Calculated properties

At the PBEsol on HSE06 geometries level, Y on Al's site next to Zn on Al's site in alpha-Al2O3 [R-3c] (charge +2, spin 3/2, about C1 symmetry, nucleus: O with 3 Al at 1.91 to 2.13 Å, with the most spin) (remark: the ground state is unsure) shows a ¹⁷O isotropic hyperfine coupling constant of -8.16 MHz, a uniaxial hyperfine constant b of the oxygen-17 nucleus (A∥ = a + 2b) of -26.3 MHz, an oxygen-17 quadrupole coupling constant (QCC) of -7.32 MHz and a N↑ − N↓ in the atom's Voronoi cell of 0.513 electrons.

At the DD-PBE0 on HSE06 geometries level, a defect pair of substitutional gallium on the zirconium site and substitutional lanthanum on the zirconium site in monoclinic zirconium oxide (charge -1, spin 1/2, about C1 symmetry, nucleus: O with 1 O at 2.12 Å and 3 Zr at 2.14 to 2.18 Å, with the most spin) (remark: this charge is never the stable one) shows a ¹⁷O isotropic hyperfine coupling constant of -68.0 MHz, a uniaxial hyperfine constant b of the oxygen-17 nucleus (A∥ = a + 2b) of -81.3 MHz, an oxygen-17 quadrupole coupling constant (QCC) of -7.05 MHz and a N↑ − N↓ in the atom's Voronoi cell of 0.497 electrons.

According to PBEsol on HSE06 geometries, a defect pair of substitutional aluminum on the hafnium site and substitutional indium on the hafnium site in baddeleyite-type hafnium dioxide (charge -1, spin 1/2, about C1 symmetry, nucleus: O with 1 Al at 1.87 Å and 1 Hf at 2.13 Å, with the most spin) (remark: this charge is never the stable one) has a ¹⁷O isotropic hyperfine coupling constant of -34.7 MHz, a uniaxial hyperfine constant b of the oxygen-17 nucleus (A∥ = a + 2b) of -78.1 MHz, an oxygen-17 quadrupole coupling constant (QCC) of -8.52 MHz and a N↑ − N↓ in the atom's Voronoi cell of 0.510 electrons.